DFT results

Crystal, Symmetry, System, Functional, Theoretical smallest direct bandgap minus fundamental bandgap of an isolated layer [eV], Monolayer ionization potential [eV], Vacuum potential step across an isolated monolayer [eV], Theoretical band gap increase from bulk to freestanding monolayer [eV], Areal magnetization of an isolated monolayer [μB per nm²]
trigonal GeS, P-3m1, -, r2SCAN+D4, 0.23, 6.46, 0.56, 1.27, 0
rhombohedral BiCaO2Cl, R-3m, -, r2SCAN+rVV10, 0.14, 6.76, 4.32, 0.71, 0
ThSn2O4, I4/mmm, -, vdW-DF-cx, 0.40, 5.42, 0.00, 0.81, 0
monoclinic GdBrCl2, Cm, -, r2SCAN+rVV10, 0.00, 8.15, 0.00, 0.14, 0
CdCl2-type MgCl2, -, -, r2SCAN+rVV10, 0.00, 8.64, 0.00, 0.67, 0
tetragonal AuI, P42/ncm, -, r2SCAN+rVV10, 0.44, 5.01, 0.00, 0.42, 0
trigonal CuPbI3, P3m1, orbitals: Cu I Pb, r2SCAN+rVV10, 0.00, 4.84, 0.91, -0.21, 0
monoclinic AuPS4, C2, -, optB86b-vdW, 0.25, 6.26, 0.00, 0.44, 0
orthorhombic PdPBr, Cmcm, -, r²SCAN, 0.00, 6.15, 0.00, 0.11, 0